With HSE06 on r2SCAN+rVV10 geometries, we obtain for a free-standing (101) film of 8 cation layers cut from polar orthorhombic (Pca21) ZrO2 (polar axis c, with 1 × (F⁻ added on the positive face and H⁺ added on the negative face) per 37 Å² cell) (remark: not checked against measurements; sensitive to the arrangement of H; the k-mesh can miss a band edge) an IP of the P+ surface of 7.53 eV, an ionisation energy at the polarisation's negative face of 6.78 eV, an Eea (positively polarised face) of 2.37 eV, a P− surface electron affinity of 1.62 eV and a calculated band gap (counting any surface states) of 5.16 eV.
With r2SCAN+rVV10, we obtain for a freestanding (100)-oriented rutile TiO2 (P42/mnm) film 10 cation layers thick (nothing adsorbed on either face) (remark: not checked against measurements; the k-mesh can miss a band edge) an ionization potential (IP) at the face with the higher vacuum level of 7.81 eV, an IE (lower-E_vac face) of 7.79 eV, an electron affinity of the surface with the higher vacuum level of 5.46 eV, a χ (surface with lower E_vac) of 5.43 eV and a calculated band gap (counting any surface states) of 2.35 eV.